Computed values

Crystal, Symmetry, System, Functional, Theoretical energy band gap [eV]
Ti2NCl, P-3m1, "(10-10) slab, 10.5 Å film", GGA-PBEsol, 0.00
AlTaO4, I4_1md, "(110) slab, 6.9 Å film", HSE06@PBE, 5.35